First-principles data

Na3GdMn3O15As3 in P63/m / r2SCAN+U / closest As–O contact distance: 1.66 Å / closest Mn–O contact distance: 1.89 Å / closest Na–O contact distance: 2.28 Å / closest Gd–O contact distance: 2.49 Å
Tl3IrF7 in Cm / r2SCAN+rVV10 / thallium 6s occupation number per atom: 1.8 / occupied Tl 6s band center relative to the valence band maximum: -3.15 eV / thallium 6p occupation number per atom: 0.5 / occupied Tl 6p band center relative to the valence band maximum: -3.89 eV / iridium 5d occupation number per atom: 6.5 / occupied Ir 5d band center relative to the valence band maximum: -3.38 eV
Ba8Mn3N8 in C2/m / DFT-r2SCAN / average net Bader charge per Ba atom: 1.31 e / average net Bader charge per Mn atom: 0.70 e / average net Bader charge per N atom: -1.57 e
C28H20N2 in P-1 / DFT-HSE06 / theoretical Eg^dir: 2.29 eV / theoretical Eg^SOC: 2.24 eV
TcCoF6 in R-3 / r2SCAN+U / Tc quadrupolar coupling magnitude: 1.06 MHz / highest zero-field quadrupole resonance frequency of the Tc nuclei: 0.176 MHz / Vzz(F): 12.9 ×10²¹ V/m² / electric field gradient asymmetry η at the fluorine nucleus: 0.20
AlRu4Sc3 in Pmmm / DFT-r2SCAN / Sc 3d partial density of states at the Fermi level per eV per Sc atom: 0.31 / Ru 4d partial density of states at the Fermi level per eV per Ru atom: 1.06 / Al 3p partial density of states at the Fermi level per eV per Al atom: 0.25
Ga6RuNiSr2 in C2/m / DFT-r2SCAN / C44: 72.6 GPa / C55: 52.8 GPa / C66: 50.6 GPa / C15: 27.2 GPa / C25: -28.3 GPa / C35: 10.8 GPa
Pd6Si2B in P-62m / DFT-r2SCAN / closest Pd–B contact distance: 2.26 Å / closest Pd–Si contact distance: 2.54 Å
AuScY in Pnma / DFT-r2SCAN / average Bader volume per Y atom: 17.7 Å3 / average Bader volume per Sc atom: 13.0 Å3 / average Bader volume per Au atom: 40.5 Å3
Fe2VNb in P4/mmm / DFT-r2SCAN / Nb 4d partial density of states at the Fermi level per eV per Nb atom: 0.72 / V 3d partial density of states at the Fermi level per eV per V atom: 0.52 / Fe 3d partial density of states at the Fermi level per eV per Fe atom: 0.65
Ga4PtCoSc2 in Amm2 / DFT-r2SCAN / closest Co–Ga contact distance: 2.43 Å / distance between nearest gallium atoms: 2.50 Å / closest Pt–Ga contact distance: 2.55 Å / closest Sc–Co contact distance: 2.66 Å / closest Sc–Pt contact distance: 2.75 Å
PrRhO3 in Pnma / DFT-r2SCAN / C11: 272 GPa / C12: 138 GPa / C13: 191 GPa / C22: 348 GPa / C23: 134 GPa / C33: 244 GPa